Computed values

r²SCAN run on In4GaAlSb6 (C2), Tl substituting for In (site 1 of 4), 1 in 12 (remark: doubtful: the cells may differ in a second way, such as a distortion that only some of them made, so their differences needn't come from the stated change) finished: lattice constant a = 8.147 Å, lattice constant b = 24.35 Å, lattice constant c = 3.200 Å, change in volume per atom = 0.513 %
GGA-PBEsol run on MnPd7 (Fm-3m, No. 225), Ag atom occupying a Pd lattice site (Ag_Pd) (next to 12 Pd), 1 in 28 (remark: not the ground state) finished: lattice constant a = 7.752 Å, mean distance from the doped site to its 12 nearest neighbours = 2.757 Å, change in volume per atom = 0.402 %
r²SCAN run on In3AlN4 (P3m1), Sn substituting for In (site 1 of 6), 1 in 18 finished: lattice constant a = 3.435 Å, lattice constant c = 22.39 Å, mean distance from the doped site to its 4 nearest neighbours = 2.074 Å, change in volume per atom = 0.159 %
r²SCAN run on Ti2CrPt9 (P4/mmm, No. 123) finished: lattice constant a = 3.915 Å, lattice constant c = 11.75 Å
r²SCAN run on Bi2O2Te (I4/mmm), Pb substituting for Bi, 1 in 10 finished: lattice constant a = 3.985 Å, lattice constant c = 13.11 Å, mean distance from the doped site to its 4 nearest neighbours = 2.512 Å, change in volume per atom = 2.296 %
r²SCAN run on CdIn2SnAs4 (I-42m) finished: lattice constant a = 6.129 Å, lattice constant c = 12.12 Å, density = 5.547 g/cm³, mean distance to the nearest neighbour = 2.634 Å, mean distance from As to its 4 nearest neighbours = 2.644 Å
GGA-PBEsol run on K2RuF2Cl4 (C2/m), Rb substituting for K, 1 in 8 finished: lattice constant a = 11.11 Å, lattice constant b = 6.955 Å, lattice constant c = 6.888 Å, mean distance from the doped site to its nearest neighbour = 2.845 Å, change in volume per atom = 1.179 %
r²SCAN run on Pt3Al (I4/mcm), Sb substituting for Al, 1 in 8 finished: lattice constant a = 5.516 Å, lattice constant c = 7.878 Å, mean distance from the doped site to its 12 nearest neighbours = 2.822 Å, change in volume per atom = 1.548 %
r²SCAN run on HfTa3C2 (P63/mmc, No. 194) finished: lattice constant a = 3.134 Å, lattice constant c = 20.23 Å
r²SCAN run on Ga8P2As3Sb3 (Pm, No. 6) finished: lattice constant a = 8.209 Å, lattice constant b = 4.096 Å, lattice constant c = 11.56 Å
r²SCAN run on InGaP2 (Cm, No. 8) finished: lattice constant a = 17.56 Å, lattice constant b = 4.006 Å, lattice constant c = 8.025 Å, density = 4.468 g/cm³, mean distance to the nearest neighbour = 2.425 Å, β of the conventional cell = 103.2 °
HSE run on M-type lutetium tantalate, Te atom occupying a Lu lattice site (Te_Lu), 1 in 4 finished: lattice constant a = 6.848 Å, lattice constant b = 11.06 Å, lattice constant c = 4.968 Å, mean distance from the doped site to its 8 nearest neighbours = 2.432 Å, change in volume per atom = 2.605 %
r²SCAN run on PdSi2P3 (Imm2, No. 44), C atom occupying a P lattice site (C_P) (next to 2 Pd and 2 Si), 1 in 15 finished: lattice constant a = 3.513 Å, lattice constant b = 11.17 Å, lattice constant c = 5.431 Å, mean distance from the doped site to its 4 nearest neighbours = 1.963 Å, change in volume per atom = -3.140 %
r²SCAN run on Ta3NbV2C6 (P4mm, No. 99) finished: lattice constant a = 3.104 Å, lattice constant c = 13.11 Å
GGA-PBEsol run on YIr3B2 (P6/mmm), S substituting for B, 1 in 12 finished: lattice constant a = 5.409 Å, lattice constant c = 3.185 Å, mean distance from the doped site to its 6 nearest neighbours = 2.390 Å, change in volume per atom = 1.733 %
HSE run on Sc2PbZrO6 (Pmn21) finished: lattice constant a = 7.904 Å, lattice constant b = 5.776 Å, lattice constant c = 5.461 Å